Ba<sub>2</sub>SeF<sub>2</sub> (space group P-3m1)
functional: DFT-HSE06
theoretical electronic band gap: 3.96 eV

CoAlSi (space group Pnma)
functional: DFT-PBEsol
V/N: 13.0 A^3/atom